When Sc3FeIn (No. 221) is calculated with PET-OMat-S (machine-learned potential), the isotropic aggregate VP is 4.587 km s⁻¹, the isotropic aggregate VS is 2.269 km s⁻¹ and the θD from elastic constants is 268.9 K. When Pb3SnO (Pm-3m) is calculated with MACE-MPA-0 (machine-learned potential), the isotropic aggregate VP is 3.012 km s⁻¹, the isotropic aggregate VS is 1.341 km s⁻¹ and the θD from elastic constants is 151.9 K. When ordered CoIr2Ga0.5Al0.5 (No. 123) is calculated with DFT-LDA, the isotropic aggregate VP is 4.903 km s⁻¹, the isotropic aggregate VS is 2.219 km s⁻¹ and the θD from elastic constants is 318.6 K. We ran MACE-MPA-0 (machine-learned potential) on IrRu7 (Fm-3m) and found that its isotropic aggregate VP is 6.978 km s⁻¹, its isotropic aggregate VS is 4.153 km s⁻¹ and its θD from elastic constants is 566.8 K.